First-principles data

PET-OMat-S (machine-learned potential) predicts that Pb2STe [No. 65] has a ΔE vs. I41/amd order of -20.74 meV atom⁻¹. optB86b-vdW predicts that lanthanum bismuth telluride (La2BiTe) [No. 67] (remark: doubtful: it includes the strain energy of another functional's geometry) has a ΔE vs. I41/amd order of 1.976 meV atom⁻¹.